Calculated properties

Calculations on tetragonal La2Pd3AgGa4 (space group P-4m2, No. 115) with r²SCAN yield a hyperbolic bandwidth of 0.00 eV and an average interband ε₂ between 800 and 2500 nm of 41. With HSE06, we obtain for monoclinic TlCoIrCl6 (space group C2, No. 5) a calculated Eg^dir of 3.31 eV and a calculated electronic band gap Eg with SOC included of 3.03 eV. With r²SCAN, we obtain for TbVO2(SeO3)2 (space group P21/m) a dNN(V–O) of 1.62 Å, a dNN(Se–O) of 1.67 Å and a dNN(Tb–O) of 2.26 Å. With HSE06, we obtain for monoclinic Tl3La2CeTe6 (space group C2/m, No. 12) a calculated Eg^dir of 2.11 eV.